First-principles data

## trigonal H6Si4O5 (P321)
r2SCAN+D4 results
density: 1.39 g/cm³
energy above competing phases: 57 meV/atom

## tetragonal Sr2[B(OH)4](PO4) (I-4)
DFT-HSE06 results
complexity factor of the electrons in HSE06: 1
electron mass in HSE06, in the lightest direction: 0.47 mₑ
electron mass in HSE06, in the heaviest direction: 0.56 mₑ
least vertical distance from the electrons' band to the next, near its edge, in HSE06: 0.81 eV
assured complexity factor of the electrons in HSE06: 1
assured density-of-states mass of the electrons in HSE06: 0.49 mₑ